Calculated properties

[r²SCAN] MgCuS₃ (C2/c, monoclinic): E_form = -0.5 eV atom⁻¹
[HSE06] W₃La₂O₁₂ (C2/c, monoclinic): E_form = -2.7 eV atom⁻¹; vs measured: formation enthalpy = -2.768 eV/atom
[HSE06] CdLu₂S₄ thiospinel: E_form = -1.9 eV atom⁻¹
[HSE06+D3] Ho₂CF₂ (P3̄m1, trigonal): E_form = -2.7 eV atom⁻¹
[r²SCAN] TcMg₃N₄ (Pmn2₁, orthorhombic): E_form = -0.7 eV atom⁻¹
[HSE06] SnInNaSe₄ (I4̄, tetragonal): E_form = -0.7 eV atom⁻¹
[r²SCAN] Mg₂Li₂Si₅O₁₃ (P1̄, triclinic): E_form = -2.9 eV atom⁻¹
[r²SCAN] NbO₅As (P4/n, tetragonal): E_form = -2.1 eV atom⁻¹